Computed values

Crystal  Space group  System  Method  sum of C atomic spin populations [electrons]  sum of Si atomic spin populations [electrons]  sum of Ti atomic spin populations [electrons]
4H-SiC  P63mc, hexagonal  V_{Si}–Ti_{Si} complex, 4H polytype, charge -3, spin 1/2, on the hexagonal site of Si and the quasi-cubic site of Si, about C1 symmetry  HSE  0.95  0.04  0.01